With r2SCAN+rVV10, we obtain for tetragonal Cl₃OU (space group #136) a largest local moment of 0.91 μ_B, a saturation magnetic polarisation Js of 0.00 T and an energy advantage of parallel spin alignment over the best alternative arrangement of -8 meV per magnetic atom.
With PBE, we obtain for tetragonal Co₂PtRh (space group #123) a μ_0H_a (self-consistent PBE) of 19.8 T, a self-consistent PBE magnetic hardness parameter κ of 3.06, a theoretical maximum energy product (self-consistent PBE) of 222 kJ/m³ and a magnetic polarisation J (μ_0M) from DFT-PBE of 1.06 T.